First-principles data

When the gas-phase electron-impact dissociative ionization e + Si2HCl5 → SiCl3⁺ + SiHCl2 + 2e (parent molecule: pentachlorodisilane) is calculated with ωB97M-V//ωB97X-D3(BJ) (remark: not checked against measurements), the thermodynamic threshold energy at 0 K is 11.07 eV. We ran ωB97M-V//ωB97X-D3(BJ) on the gas-phase dissociative electron attachment e⁻ + CHBr → CH⁻ + Br (remark: not checked against measurements; a ground state's spin is unsure) and found that its thermodynamic threshold energy at 0 K is 2.07 eV. We ran r²SCAN-D4//ωB97X-D3(BJ) on the gas-phase dissociative electron attachment e⁻ + nPr → CH3CH2CH + H⁻ (parent molecule: propyl radical) (remark: not checked against measurements; a ground state's spin is unsure) and found that its thermodynamic threshold energy at 0 K is 3.79 eV. We ran r²SCAN-D4//ωB97X-D3(BJ) on the gas-phase dissociative electron attachment e⁻ + GeH(vinyl) → GeH⁻ + C2H3 (remark: not checked against measurements) and found that its thermodynamic threshold energy at 0 K is 1.63 eV. We ran ωB97M-V//ωB97X-D3(BJ) on the gas-phase electron-impact dissociative ionization e + SeBr3 → SeBr2⁺ + Br + 2e (remark: not checked against measurements) and found that its thermodynamic threshold energy at 0 K is 9.50 eV. When the gas-phase DEA reaction PH(NH2) + e⁻ → P(NH2) + H⁻ is calculated with r²SCAN-D4//ωB97X-D3(BJ) (remark: not checked against measurements; a structure keeps a stray imaginary mode; a ground state's spin is unsure), the thermodynamic threshold energy at 0 K is 2.49 eV. When the gas-phase ion-pair formation e⁻ + Ti(OMe) → Ti⁺ + OCH3⁻ + e⁻ is calculated with PBE0-D3(BJ)//ωB97X-D3(BJ) (remark: not checked against measurements; a ground state's spin is unsure), the thermodynamic threshold energy at 0 K is 9.17 eV. We ran CCSD(T)//ωB97X-D3(BJ) on the gas-phase dissociative electron attachment e⁻ + iPrCp → C5H4⁻ (SMILES [C]1C=CC=C1) + iPr (parent molecule: isopropylcyclopentadienyl radical) (remark: not checked against measurements) and found that its thermodynamic threshold energy at 0 K is 2.63 eV. When the gas-phase dissociative electron attachment e⁻ + TiCl2Br2 → TiCl2Br⁻ + Br is calculated with CCSD(T)//ωB97X-D3(BJ) (remark: not checked against measurements; some of this molecule's thresholds have a large triples correction), the thermodynamic threshold energy at 0 K is 1.26 eV. When the gas-phase ion-pair formation e⁻ + Sn(vinyl)3 → Sn(vinyl)2⁺ + C2H3⁻ + e⁻ is calculated with PBE0-D3(BJ)//ωB97X-D3(BJ) (remark: not checked against measurements), the thermodynamic threshold energy at 0 K is 8.95 eV. When the gas-phase dissociative ionization e⁻ + SnMe(NMe2) → SnMe + NMe2⁺ + 2 e⁻ is calculated with r²SCAN-D4//ωB97X-D3(BJ) (remark: not checked against measurements; a ground state's spin is unsure; the ion is taken intact, though it has a lower isomer), the thermodynamic threshold energy at 0 K is 11.18 eV. We ran CCSD(T)//ωB97X-D3(BJ) on the gas-phase ion-pair formation e⁻ + Mo(CO)3 → Mo(CO)2⁻ + CO⁺ + e⁻ (remark: not checked against measurements) and found that its thermodynamic threshold energy at 0 K is 15.09 eV. When the gas-phase dissociative ionization e⁻ + Se(iPr)2 → Se(iPr) + iPr⁺ + 2 e⁻ is calculated with ωB97M-V//ωB97X-D3(BJ) (remark: not checked against measurements), the thermodynamic threshold energy at 0 K is 9.75 eV. When the gas-phase dissociative electron attachment e⁻ + MoO(NMe2) → MoO⁻ + NMe2 is calculated with ωB97M-V//ωB97X-D3(BJ) (remark: not checked against measurements; a ground state's spin is unsure), the thermodynamic threshold energy at 0 K is 2.38 eV. When the process HfCl4(NH3)(g) + e⁻ → HfCl3(NH3)(g) + Cl⁺(g) + 2e⁻ is calculated with CCSD(T)//ωB97X-D3(BJ) (remark: not checked against measurements), the thermodynamic threshold energy at 0 K is 18.08 eV. We ran ωB97M-V//ωB97X-D3(BJ) on the gas-phase DEA channel AlCl3(CO) + e⁻ → AlCl3⁻ + CO (remark: not checked against measurements) and found that its thermodynamic threshold energy at 0 K is -0.78 eV.